Simulation summary

## rhombohedral BeZn3Se3Te in R3m, #160
DFT-PBEsol results
remark: without LO-TO splitting
highest phonon wavenumber at q = 0 (without LO–TO splitting): 481 1/cm

## orthorhombic Ga3AlNAs3 in Pmm2, #25
SCAN results
remark: doubtful: the gap is so narrow that the bands may be crossed or inverted
theoretical smallest direct gap: 0.109 eV

## trigonal TiHfSSe3 in P3m1, #156
PBEsol+DMFT results
maximum dynamically screened moment of a d shell in the paramagnetic state: 0.063 μ_B
max. instantaneous d moment: 1.453 μ_B
mass enhancement m*/m: 1.082

## Al5Ga in Cmmm
DFT-PBEsol results
density of states N(E) averaged over approximately E_F ± 0.2 eV: 0.415 states/eV per atom
ħω_p (directional average): 11.60 eV
direction-averaged resistivity scaling figure of merit (ρ_0λ): 5.529 10⁻¹⁶ Ω m²

## MoN2 in P-6m2, -2% biaxial strain in the (0001) plane
DFT-r2SCAN results
remark: without LO-TO splitting
highest phonon wavenumber at q = 0 (without LO–TO splitting): 1107 1/cm

## orthorhombic Hf2Mo in Cmcm, #63, uniaxial ε_[010] = +2%, ε_⊥ = 0
PBEsol+DMFT results
maximum dynamically screened moment of a d shell in the paramagnetic state: 0.188 μ_B
max. instantaneous d moment: 1.725 μ_B
mass enhancement m*/m: 1.070

## hexagonal TiZn3 in P63/mmc, #194, using the ZrZn3 cell parameters
PBEsol+DMFT results
theoretical band gap: 0.00 eV

## tetragonal Cd9Li in P4/mmm, #123, using the Ag9Li cell parameters
DFT-PBEsol results
lowest q = 0 optical phonon frequency ν_opt (minus sign if imaginary): 22.35 1/cm

## tetragonal La3AuGa2 in P4/mmm, #123
optPBE-vdW results
density of states N(E) averaged over approximately E_F ± 0.2 eV: 0.949 states/eV per atom
Hill shear modulus: 19.08 GPa
E_Hill: 51.36 GPa
C11: 77.54 GPa
C12: 43.43 GPa
C13: 49.55 GPa

## trigonal LiTlZrF6 in P312, #149, (0001) plane strained biaxially by -1.5%
DFT-r2SCAN results
remark: without LO-TO splitting
highest phonon wavenumber at q = 0 (without LO–TO splitting): 577 1/cm

## hexagonal RuSn in P63/mmc, #194
BEEF-vdW results
remark: without LO-TO splitting
highest phonon wavenumber at q = 0 (without LO–TO splitting): 183 1/cm

## tetragonal ScZrRuAu in P4mm, #99
HSE12 results
remark: doubtful
average electron speed at the Fermi level: 5.986 10⁵ m/s